Simulation summary

1. BaFe2SnO6 in P4/mmm: rigid-ion Morse (force field) elastic stiffness c11 208.0 GPa, elastic stiffness c12 181.8 GPa, elastic stiffness c13 95.48 GPa, elastic stiffness c33 297.4 GPa, elastic stiffness c44 -126.7 GPa
2. CoCuNiTi in F-43m, #216: DFT-PBEsol (remark: doubtful: the cell is unstable against strain in DFT) elastic stiffness c11 126.7 GPa, elastic stiffness c12 231.9 GPa, elastic stiffness c44 98.98 GPa
3. HfNi2Sb in Fm-3m: SevenNet-0 (machine-learned potential) elastic stiffness c11 152.1 GPa, elastic stiffness c12 173.0 GPa, elastic stiffness c44 22.08 GPa
4. NTi6Y2 in P-3m1, #164: PET-OMAD-S (machine-learned potential) elastic stiffness c11 61.90 GPa, elastic stiffness c12 91.74 GPa, elastic stiffness c13 48.58 GPa, elastic stiffness c33 154.3 GPa, elastic stiffness c44 33.45 GPa
5. Ba3ScPt4 in P4/mmm: SevenNet-0 (machine-learned potential) elastic stiffness c11 67.07 GPa, elastic stiffness c12 45.98 GPa, elastic stiffness c13 38.97 GPa, elastic stiffness c33 90.96 GPa, elastic stiffness c44 -1.94 GPa
6. Ni in Im-3m: EAM (force field) (remark: doubtful: the cell is unstable against strain in DFT) elastic stiffness c11 45.86 GPa, elastic stiffness c12 114.0 GPa, elastic stiffness c44 91.97 GPa
7. SbSn3 in I-42d, #122: SevenNet-0 (machine-learned potential) elastic stiffness c11 57.95 GPa, elastic stiffness c12 35.91 GPa, elastic stiffness c13 27.20 GPa, elastic stiffness c33 71.32 GPa, elastic stiffness c44 2.14 GPa
8. LaPb2Ru2Sr in P4mm, #99: PET-OMAD-S (machine-learned potential) elastic stiffness c11 105.8 GPa, elastic stiffness c12 50.77 GPa, elastic stiffness c13 26.95 GPa, elastic stiffness c33 72.63 GPa, elastic stiffness c44 -2.26 GPa
9. Al6GaP8Sc in P3m1, #156: PET-MAD-S 1.6 (machine-learned potential) (remark: doubtful: the cell is unstable against strain in DFT) elastic stiffness c11 138.1 GPa, elastic stiffness c12 52.56 GPa, elastic stiffness c13 40.95 GPa, elastic stiffness c33 166.6 GPa, elastic stiffness c44 -72.43 GPa
10. AlAu5 in P4/mmm, #123: EAM (force field) elastic stiffness c11 127.3 GPa, elastic stiffness c12 142.7 GPa, elastic stiffness c13 121.8 GPa, elastic stiffness c33 137.6 GPa, elastic stiffness c44 36.70 GPa
11. FeMg2Pt3 in P4/mmm, #123: DFT-PBEsol (remark: doubtful: the cell is unstable against strain in DFT) elastic stiffness c11 124.9 GPa, elastic stiffness c12 205.2 GPa, elastic stiffness c13 120.8 GPa, elastic stiffness c33 233.7 GPa, elastic stiffness c44 82.30 GPa
12. GaMg2Zr in I4/mmm, #139: PET-OMat-S (machine-learned potential) elastic stiffness c11 72.97 GPa, elastic stiffness c12 110.4 GPa, elastic stiffness c13 40.90 GPa, elastic stiffness c33 86.37 GPa, elastic stiffness c44 21.39 GPa
13. La3YLu2O9 in P3m1: MACE-MPA-0 (machine-learned potential) elastic stiffness c11 183.7 GPa, elastic stiffness c12 140.8 GPa, elastic stiffness c13 85.31 GPa, elastic stiffness c33 154.5 GPa, elastic stiffness c44 62.24 GPa
14. LuO4Sb in I4_1/a, #88: MACE-MPA-0 (machine-learned potential) (remark: doubtful: the cell is unstable against strain in DFT) elastic stiffness c11 291.0 GPa, elastic stiffness c12 135.8 GPa, elastic stiffness c13 81.22 GPa, elastic stiffness c33 234.4 GPa, elastic stiffness c44 28.88 GPa
15. ZrRuFeSi in F-43m: SevenNet-0 (machine-learned potential) elastic stiffness c11 229.1 GPa, elastic stiffness c12 163.0 GPa, elastic stiffness c44 -10.91 GPa
16. MgO6RhSr2 in R-3, #148: SevenNet-l3i5 (machine-learned potential) elastic stiffness c11 142.6 GPa, elastic stiffness c12 147.6 GPa, elastic stiffness c13 89.31 GPa, elastic stiffness c33 192.0 GPa, elastic stiffness c44 39.11 GPa